Computed values

When a free-standing (111) film of 2 cation layers cut from monoclinic (P21/c) Hf0.5Zr0.5O2 (Hf and Zr in alternate planes, bare) is calculated with r2SCAN+rVV10 (remark: the same calculation in HSE06 missed its lab check; the k-mesh can miss a band edge), the IE from the bulk valence band edge (two-face mean) is 7.26 eV. We ran r2SCAN+rVV10 on the band of the Si-Si stretch of SiH2 bonded to Cl and Si (mixed with the motion of the slab's own bonds; one mode per cell) at the reacting site after the step SiH2Cl2(g) → SiH2Cl* + Cl* (at the two atoms of one dimer (bare Si and bare Si)) on Si(001)-2×1 with adsorbed H on all spectator sites (supercell cross-section 2.4 nm²) (remark: the product may have lower forms) and found that its average bond length for the stretching mode is 2.332 Å, its longitudinal Cartesian force constant between the bonded atoms is 9.3 eV/Å² and its share of the assigned vibration in the band is 51 %.